DFT results

## GeSiTe₃(001) (P1̄)
DFT-r2SCAN results
surface energy γ: 0.0 J m⁻²

## RuZnLaSrO₆(111) (F4̄3m)
DFT-r2SCAN results
remark: perhaps lowered by a distortion
surface energy γ: 1.2 J m⁻²

## CaGa₂S₄ (calcium thiogallate) (P2₁/c), (111) surface plane
DFT-r2SCAN results
remark: perhaps lowered by a distortion
surface energy γ: 0.6 J m⁻²

## Li3Sc5Te8 (R-3m), (12-32) surface
r2SCAN+rVV10 results
surface energy γ: 0.7 J m⁻²

## WB₄ (tungsten tetraboride) (P6₃/mmc), (101̄1) surface plane
DFT-r2SCAN results
surface energy γ: 3.0 J m⁻²

## TlTiSbO6 (P312), (10-12) surface
DFT-r2SCAN results
surface energy γ: 1.0 J m⁻²

## AlHg₂AgTe₄(101) (I4̄)
DFT-r2SCAN results
remark: may be polar
surface energy γ: 0.3 J m⁻²

## K₂Sb₄S₇(112) (C2/c)
r2SCAN+rVV10 results
surface energy γ: 0.3 J m⁻²

## TiGeO4 (Cmmm), (100) surface
r2SCAN+rVV10 results
surface energy γ: 1.1 J m⁻²

## zincospiroffite (Zn₂Te₃O₈), (111) surface plane
DFT-r2SCAN results
surface energy γ: 0.4 J m⁻²

## Sr2Mn2O5 (Pbam), (111) surface
DFT-r2SCAN results
surface energy γ: 1.2 J m⁻²

## ZnSiN₂ (zinc silicon nitride) (I4̄2d), (110) surface plane
DFT-r2SCAN results
surface energy γ: 2.3 J m⁻²

## GaMn₂Ge(101̄) (P2₁)
DFT-r2SCAN results
surface energy γ: 1.1 J m⁻²

## Ge₅Te₆(0001) (R3̄m)
DFT-r2SCAN results
surface energy γ: 0.1 J m⁻²

## CoWB(210) (Pnma), nonmagnetic calculation
DFT-r2SCAN results
surface energy γ: 3.4 J m⁻²

## VO (vanadium monoxide) (Pmmn), (101) surface plane
r2SCAN+U results
surface energy γ: 1.4 J m⁻²

## SnH₆S₂Cl₆(101̄2) (P321)
r2SCAN+rVV10 results
remark: perhaps lowered by a distortion
surface energy γ: 0.1 J m⁻²

## Sc3O2N (Immm), (103) surface
DFT-r2SCAN results
surface energy γ: 1.4 J m⁻²

## Tb (P63/mmc), (10-13) surface
r2SCAN+rVV10 results
surface energy γ: 1.2 J m⁻²

## AlCu₄La(100) (Cmmm)
DFT-r2SCAN results
surface energy γ: 1.4 J m⁻²

## Rb₂AlF₅ (rubidium pentafluoroaluminate) (P4/mmm), (211) surface plane
DFT-r2SCAN results
surface energy γ: 0.4 J m⁻²

## BaCa2Sb2 (P-3m1), (10-12) surface
r2SCAN+rVV10 results
surface energy γ: 0.6 J m⁻²

## TaFeCaSrO₆(112̄) (P2₁)
DFT-r2SCAN results
surface energy γ: 1.3 J m⁻²

## Mg3Se2S (P-3m1), (01-12) surface
DFT-r2SCAN results
surface energy γ: 0.4 J m⁻²